DFT results

r2SCAN+rVV10//rev-vdW-DF2 predicts that the reaction Mo(CO)2(NO)* → Mo(CO)(NO)* + CO* on Mo(110) (remark: this method puts whole depositions too far uphill) has a reaction energy (each species adsorbed separately) of 0.06 eV.
PBEsol on r2SCAN+rVV10 geometries predicts that a shorted capacitor of wurtzite AlN (0001) between IrO2-ended SrIrO3(001) electrodes (8 cation planes thick, cubic perovskite SrIrO3 strained to fit the film, single domain) (remark: the same calculation in r2SCAN+rVV10 missed its lab check; an electrode reconstructed; an interface reacted; includes any change in the interface's bonding) has a change in the electron barrier on polarization switching (pointing away from the electrode minus toward it) of 0.45 eV.